First-principles data

crystal  space group  system  method  remark  result
(100) γ-CuTi surface  P4/nmm  7.8 Å film  PBE  -  work function 3.55 eV
ordered SnS1.4Se0.6  -  ultrathin sheet  PBEsol  doubtful  ionization potential 6.22 eV
ScHfB4  Immm  -  PBEsol  -  heat of formation -1.01 eV/atom
GaBAs2  P-4m2  Te(B) center, 1 in 8  LDA  doubtful: the moment doesn't fit the electron count, so bands are partly filled on this k-mesh  M_tot per cell 0.512 μB; largest local magnetic moment (spin contribution) 0.165 μB
SnSrS3  Pnma  -  PBE  -  computed largest gap near EF 0.853 eV; computed E_gap (HOMO-LUMO) 0.853 eV
Ta2ScYO8  P2  F(O) center (next to 2 Ta and 1 Y), 12.5% F  r2SCAN+D3(BJ)-ATM  -  M_tot per cell 1 μB; largest local magnetic moment (spin contribution) 0.132 μB
Al4GeO8  C2/m  -  rigid-ion Morse (force field)  -  bulk modulus B0 201 GPa
GdCo3B2  P6/mmm  C substituting for B, 8.33% C  LDA  -  average DOS within approximately ±0.4 eV of the Fermi level 0.521 states/eV per atom; spin polarization near EF 3.69 %; M_tot per cell 41.65 μB; largest local magnetic moment (spin contribution) 6.875 μB
Nb2TaN3  Cm  Mo(Nb) center (site 1 of 4), 1 in 12  SevenNet-0+D3(BJ) (machine-learned potential)  -  substitution energy E_sub 1.57 eV
MgKAs  Pmmn  V(K)^0 center, under -3% of biaxial strain in the (100) plane (on the ordered crystal's own axes), 24-atom cell  PBE  -  mean radial displacement of the defect's first coordination shell (positive outward) -0.060 Å; max. displacement of host atoms 0.189 Å
Ga3TeSeS  -  ultrathin sheet  HSE06  doubtful: the run may have ended in a false, metastable or unconverged electronic or spin state  electron affinity (EA) 3.65 eV
ordered NbSe1.5Te0.5  P3m1  Sb(Se) center (site 1 of 3), under +1% of biaxial strain in the (0001) plane, 16.7% Sb  PBE+D3(BJ)  -  average DOS within approximately ±0.4 eV of the Fermi level 0.779 states/eV per atom